Calculated properties

RbPdPuTe3 (space group P21/m, #11) by r2SCAN+rVV10 => total DOS at the Fermi energy calculated with SOC 0.41 per eV per atom
Ti2PdAu (space group P4/mmm, #123) by r2SCAN => total DOS at the Fermi energy calculated with SOC 0.80 per eV per atom
La2Zn3Ga4Sn (space group P-4m2, #115) by r2SCAN => total DOS at the Fermi energy calculated with SOC 0.22 per eV per atom
Li2PuZr2Se6 (space group C2/m, #12) by r2SCAN => total DOS at the Fermi energy calculated with SOC 0.36 per eV per atom